Calculations on an In atom (neighbours O at 2.10, 2.11, 2.12, 2.12 and 2.30 Å; nearest metal Zn at 2.93 Å) in underdense amorphous InGaZnO₄ of density 5.53 g/cm³ (defect-free, melt-quenched sample 7) with r2SCAN meta-GGA (remark: not checked against measurements; a learned potential made the glass) yield an initial-state In 1s binding-energy shift (relative to its element's mean in the defect-free film) of 0.32 eV. With r2SCAN meta-GGA, we obtain for an In atom (with a share of the trapped electrons; neighbours O at 2.07, 2.17 and 2.18 Å; nearest metal In at 2.97 Å; 4.15 Å from the defect) at interstitial H (charge -1; as a hydroxyl; nearest metals Zn at 2.4 Å, Zn at 2.5 Å, In at 2.6 Å, In at 2.8 Å and In at 3.0 Å) in amorphous In-Ga-Zn oxide (In:Ga:Zn = 2:1:1) (remark: not checked against measurements; a learned potential made the glass; metals trap two of the electrons, and in HSE06 such forms are almost never as stable as charge +1; without the cell's charged background, about 0.2 eV higher per unit of positive charge; with the core hole its sign may differ) an initial-state In 1s binding-energy shift (relative to its element's mean in the defect-free film) of 0.23 eV and an initial-state In 1s binding-energy shift (relative to the same atom without the defect) of -0.33 eV. Calculations on an In atom (with a share of the trapped electrons; neighbours O at 2.06, 2.09 and 2.24 Å; nearest metal Ga at 2.66 Å; 3.84 Å from the defect) at an O vacancy holding one H (charge -1; as H on metal; the missing O was bonded to 2 In and 1 Ga; nearest metals Ga at 1.7 Å, In at 2.1 Å, Zn at 2.7 Å, In at 3.4 Å and Zn at 3.5 Å) in amorphous In-Ga-Zn oxide (In:Ga:Zn = 4:2:3) with r2SCAN meta-GGA (remark: not checked against measurements; a learned potential made the glass; it may ionize in a larger cell; metals trap two of the electrons, and in HSE06 such forms are almost never as stable as charge +1; includes a lasting rearrangement of the glass; without the cell's charged background, about 0.2 eV higher per unit of positive charge; with the core hole its sign may differ) yield an initial-state In 1s binding-energy shift (relative to its element's mean in the defect-free film) of 0.02 eV and an initial-state In 1s binding-energy shift (relative to the same atom without the defect) of 0.25 eV. With r2SCAN meta-GGA, we obtain for an In atom (neighbours O at 2.02, 2.11 and 2.21 Å; H at 1.75 Å; nearest metal In at 3.19 Å; 1.75 Å from the defect) at an O vacancy holding one H (charge -1; as H on metal; the missing O was bonded to 3 In and 1 Ga; nearest metals In at 2.2 Å, In at 2.2 Å, Ga at 2.6 Å, In at 2.9 Å and In at 3.0 Å) in a-InGaZnO (In:Ga:Zn = 4:1:1) (remark: not checked against measurements; a learned potential made the glass; metals trap two of the electrons, and in HSE06 such forms are almost never as stable as charge +1; includes a lasting rearrangement of the glass; without the cell's charged background, about 0.2 eV higher per unit of positive charge; with the core hole its sign may differ) an initial-state In 1s binding-energy shift (relative to its element's mean in the defect-free film) of 0.48 eV and an initial-state In 1s binding-energy shift (relative to the same atom without the defect) of 0.10 eV. Calculations on an In atom (bonded to 6 O; 3.38 Å from the defect) at interstitial H (charge -1; as a hydroxyl; nearest metals Ga at 2.3 Å, In at 2.4 Å, Zn at 2.7 Å, In at 2.7 Å and Zn at 2.8 Å) in amorphous In-Ga-Zn oxide (In:Ga:Zn = 2:1:2) with r2SCAN meta-GGA (remark: not checked against measurements; a learned potential made the glass; it may ionize in a larger cell; metals trap two of the electrons, and in HSE06 such forms are almost never as stable as charge +1; without the cell's charged background, about 0.2 eV higher per unit of positive charge; with the core hole its sign may differ) yield an initial-state In 1s binding-energy shift (relative to its element's mean in the defect-free film) of 0.20 eV and an initial-state In 1s binding-energy shift (relative to the same atom without the defect) of 0.04 eV. Calculations on an In atom (bonded to 6 O; 3.58 Å from the defect) at an O vacancy (charge +2; the missing O was bonded to 4 In; nearest metals In at 2.3 Å, In at 2.4 Å, In at 2.5 Å, In at 2.6 Å and In at 3.6 Å) in a-InGaZnO (In:Ga:Zn = 3:1:1) with r2SCAN meta-GGA (remark: not checked against measurements; a learned potential made the glass; without the cell's charged background, about 0.2 eV higher per unit of positive charge; with the core hole its sign may differ) yield an initial-state In 1s binding-energy shift (relative to its element's mean in the defect-free film) of 0.33 eV and an initial-state In 1s binding-energy shift (relative to the same atom without the defect) of 0.42 eV. With r2SCAN meta-GGA, we obtain for an In atom (bonded to 5 O; 3.97 Å from the defect) at interstitial H (charge -1; as H on metal; nearest metals Ga at 1.6 Å, Ga at 2.4 Å, Ga at 2.7 Å, Ga at 2.8 Å and Zn at 3.4 Å) in a-InGaZnO (In:Ga:Zn = 1:2:1) (remark: not checked against measurements; a learned potential made the glass; usually not the lowest form at this charge; without the cell's charged background, about 0.2 eV higher per unit of positive charge; with the core hole its sign may differ) an initial-state In 1s binding-energy shift (relative to its element's mean in the defect-free film) of 0.29 eV and an initial-state In 1s binding-energy shift (relative to the same atom without the defect) of -0.12 eV. With r2SCAN meta-GGA, we obtain for an In atom (bonded to 4 O; to 5 O without the defect; 2.58 Å from the defect) at an O vacancy (charge +2; the missing O was bonded to 4 In; nearest metals In at 2.1 Å, In at 2.4 Å, In at 2.5 Å, In at 2.6 Å and Zn at 3.7 Å) in a-InGaZnO (In:Ga:Zn = 5:1:3) (remark: not checked against measurements; a learned potential made the glass; without the cell's charged background, about 0.2 eV higher per unit of positive charge; with the core hole its sign may differ) an initial-state In 1s binding-energy shift (relative to its element's mean in the defect-free film) of 0.70 eV and an initial-state In 1s binding-energy shift (relative to the same atom without the defect) of 0.41 eV. Calculations on an In atom (bonded to 6 O; to 5 O without the defect; 3.90 Å from the defect) at an O vacancy holding one H (charge +1; as H on metal; the missing O was bonded to 1 Ga and 3 Zn; nearest metals Zn at 1.7 Å, Zn at 1.9 Å, Zn at 2.2 Å, Ga at 2.9 Å and Zn at 2.9 Å) in a-InGaZnO (In:Ga:Zn = 1:3:6) with r2SCAN meta-GGA (remark: not checked against measurements; a learned potential made the glass; without the cell's charged background, about 0.2 eV higher per unit of positive charge; with the core hole its sign may differ) yield an initial-state In 1s binding-energy shift (relative to its element's mean in the defect-free film) of -0.41 eV and an initial-state In 1s binding-energy shift (relative to the same atom without the defect) of -0.11 eV. Calculations on an In atom (bonded to 6 O; 3.54 Å from the defect) at interstitial H (charge -1; as H on metal; nearest metals Ga at 1.6 Å, Ga at 2.4 Å, Zn at 2.5 Å, Zn at 3.0 Å and In at 3.5 Å) in amorphous In-Ga-Zn oxide (In:Ga:Zn = 2:2:1) with r2SCAN meta-GGA (remark: not checked against measurements; a learned potential made the glass; usually not the lowest form at this charge; includes a lasting rearrangement of the glass; without the cell's charged background, about 0.2 eV higher per unit of positive charge; with the core hole its sign may differ) yield an initial-state In 1s binding-energy shift (relative to its element's mean in the defect-free film) of -0.04 eV and an initial-state In 1s binding-energy shift (relative to the same atom without the defect) of 0.07 eV. With r2SCAN meta-GGA, we obtain for an In atom (bonded to 5 O and 1 H; to 6 O without the defect; 2.39 Å from the defect) at an O vacancy holding one H (charge +1; as H on metal; the missing O was bonded to 2 In and 1 Ga; nearest metals Ga at 2.0 Å, In at 2.4 Å, In at 2.7 Å, In at 3.1 Å and In at 3.3 Å) in a-InGaZnO (In:Ga:Zn = 10:1:1) (remark: not checked against measurements; a learned potential made the glass; without the cell's charged background, about 0.2 eV higher per unit of positive charge; with the core hole its sign may differ) an initial-state In 1s binding-energy shift (relative to its element's mean in the defect-free film) of 0.28 eV and an initial-state In 1s binding-energy shift (relative to the same atom without the defect) of 0.42 eV. With r2SCAN meta-GGA, we obtain for an In atom (bonded to 5 O; 3.72 Å from the defect) at an O vacancy holding two H (charge +2; as one H on metal and a hydroxyl; the missing O was bonded to 1 In and 3 Zn; nearest metals Zn at 1.9 Å, Zn at 1.9 Å, In at 2.4 Å, Zn at 2.5 Å and Zn at 3.0 Å) in non-crystalline In-Zn oxide of metal composition In:Zn = 1:3 (remark: not checked against measurements; a learned potential made the glass; without the cell's charged background, about 0.2 eV higher per unit of positive charge; with the core hole its sign may differ) an initial-state In 1s binding-energy shift (relative to its element's mean in the defect-free film) of 0.15 eV and an initial-state In 1s binding-energy shift (relative to the same atom without the defect) of -0.07 eV. With r2SCAN meta-GGA, we obtain for an In atom (bonded to 6 O; 3.16 Å from the defect) at interstitial H (charge -1; as a hydroxyl; nearest metals In at 2.6 Å, In at 2.7 Å, In at 2.7 Å, In at 3.2 Å and In at 3.2 Å) in In₂O₃ in the amorphous phase (remark: not checked against measurements; a learned potential made the glass; it may ionize in a larger cell; metals trap two of the electrons, and in HSE06 such forms are almost never as stable as charge +1; includes a lasting rearrangement of the glass; without the cell's charged background, about 0.2 eV higher per unit of positive charge; with the core hole its sign may differ) an initial-state In 1s binding-energy shift (relative to its element's mean in the defect-free film) of 0.17 eV and an initial-state In 1s binding-energy shift (relative to the same atom without the defect) of 0.15 eV. With r2SCAN meta-GGA, we obtain for an In atom (bonded to 4 O; to 5 O without the defect; 2.37 Å from the defect) at an O vacancy (charge +2; the missing O was bonded to 2 In and 2 Zn; nearest metals Zn at 2.0 Å, In at 2.4 Å, In at 2.4 Å, Zn at 3.0 Å and Ga at 3.4 Å) in a-InGaZnO (In:Ga:Zn = 1:1:2) (remark: not checked against measurements; a learned potential made the glass; includes a lasting rearrangement of the glass; without the cell's charged background, about 0.2 eV higher per unit of positive charge; with the core hole its sign may differ) an initial-state In 1s binding-energy shift (relative to its element's mean in the defect-free film) of 0.77 eV and an initial-state In 1s binding-energy shift (relative to the same atom without the defect) of 0.44 eV.